PBE0 gives In substituting for Sn in TiSnS4 (space group #156) (1 in every 4 substituted) a calculated widest gap in the density of states around EF of 0.806 eV and a calculated E_LUMO − E_HOMO of 0.000 eV.
PET-MAD-S 1.6 (machine-learned potential) predicts that RePtS2Te2 (space group #44) has a Hill shear modulus of 14.60 GPa, an isotropic Young's modulus in the Voigt–Reuss–Hill (VRH) scheme of 39.46 GPa, an isotropic Poisson ratio (VRH) of 0.352, a polycrystalline longitudinal sound velocity of 2.802 km s⁻¹, an isotropic aggregate VS of 1.340 km s⁻¹ and a ΘD (elastic) of 155.9 K.
GGA-PBEsol predicts that the AlN(11-20) surface (d_slab = 7.8 Å) has an IP of 5.7 eV. Experiment gives AlN (P63mc) an ionisation energy of 9.5 eV (air-exposed epitaxial film, unchanged after sputter and anneal, synchrotron ARUPS).
GGA-PBEsol predicts that ordered WGe0.5Si1.5 (space group #65) has an average volume per atom of 14 Å³ per atom.
LDA predicts that the hexagonal Na3Bi(10-10) surface (space group #194) (d_slab = 4.7 Å) has an IP of 2.9 eV.
GGA-PBE predicts that the orthorhombic perovskite SrSnO3(100) surface (space group #62) (d_slab = 11.6 Å) has an average nearest-neighbor distance of 2.141 angstrom, an extent of the slab's atomic coordinates along the surface normal of 10.86 angstrom and a minimum nearest-neighbour distance of 1.969 angstrom.
GGA-PBE gives Sc substituting for Ti in HfTiGe2Si2 (space group F222) (16.7% Sc) a density of states N(E) averaged over approximately EF ± 0.4 eV of 0.362 states/eV per atom.
SevenNet-0 (machine-learned potential) gives Mn2CoAu (space group #123) (remark: not the ground state; doubtful: it relaxed to a cell whose proportions differ from the given one's by over 8%; without LO-TO splitting) a maximum zone-center phonon frequency (no LO-TO splitting) of 271 1/cm.
RPBE gives a free-standing 2D crystal of ordered Ti0.5Zr0.5Te2 (space group #10) (number of layers: 1) (remark: doubtful: the k-mesh, or the interpolation on it, may be too coarse) a density of states N(E) averaged over approximately EF ± 0.2 eV of 0.302 states/eV per atom.
GGA-PBEsol gives ordered HgTe0.5S0.5 (space group #115) an average volume per atom of 30 Å³ per atom.
MS2 predicts that the (110) surface of KNaLi2Te2 (space group Pmma) (9.3 Å film) (remark: doubtful: it includes the strain energy of another functional's geometry) has an E_surf of 0.3 J/m^2.
GGA-PBE gives the (100) surface of RuNiAl3 (space group I4mm) (10.7 Å film) (remark: doubtful: it includes the strain energy of another functional's geometry) an E_surf of 2.2 J/m^2.
WC predicts that the (100) surface of PdZnAl4 (space group I422) (9.3 Å film) has an electron work function of 3.9 eV.
revPBE predicts that the hcp Fe(10-10) surface (d_slab = 17.0 Å) (remark: doubtful) has an electron work function of 4.4 eV. Experimentally, Fe (α) has a work function of 4.5 eV (Richardson value, thermionic emission).
HSE06@PBE predicts that the Na2S(110) surface (space group #225) (d_slab = 20.3 Å) has an IP of 5.4 eV.
r2SCAN+rVV10 gives ordered Sn0.5Ge0.5Bi2Te4 (space group #12) a conduction-band effective mass of 0.14 mₑ.
GGA-PBE gives the CaCuP(11-20) surface (space group #194) (d_slab = 6.1 Å) a conduction band minimum below the vacuum level of 3.7 eV.
GGA-PBE predicts that the (11-20) surface of Cd3ZnSe2Te2 (space group P3m1) (11.1 Å film) has an average nearest-neighbor distance of 2.639 angstrom, an extent of the slab's atomic coordinates along the surface normal of 9.825 angstrom and a minimum nearest-neighbour distance of 2.398 angstrom.
BLYP gives a neutral Ca-on-Ir antisite in SrCaIr3O8 (space group #160) (supercell size: 26 atoms, reference: pure elements) (remark: doubtful: it includes the strain energy of another functional's geometry) an energy of formation of -4.0 eV.
PET-MAD-S 1.6 (machine-learned potential) gives a free-standing 2D crystal of TiSSe (space group #164) (number of layers: 1) (remark: doubtful: it includes the strain energy of another functional's geometry) an E_form of -1.2 eV per atom.
PET-OMat-S (machine-learned potential) predicts that Sb substituting for Se in MoSeTe (space group #164) (1 in every 8 substituted) (remark: doubtful: it includes the strain energy of another functional's geometry) has a substitutional energy of 1.5 eV.
GGA-PBEsol predicts that a neutral Mo-on-As antisite in MoGaAs (space group #42) (+0.8% biaxial strain in the (110) plane, 27-atom supercell) has a mean radial shift ⟨Δr⟩ of the defect's first neighbours (negative if inward) of -0.006 angstrom and a largest displacement of a host atom of 0.060 angstrom.
PET-OMAD-S (machine-learned potential) gives ordered Ba0.25Sr0.75Ag2As2 (space group #139) a maximum zone-centre vibrational frequency of the computational cell of 195.1 1/cm and an energy relative to the composition-weighted average of BaAg2As2 and SrAg2As2 in their I4/mmm forms of 2.168 meV/atom.
GGA-PBE gives Hf2RuNi (space group Fm-3m) a calculated band gap of 0.0 eV.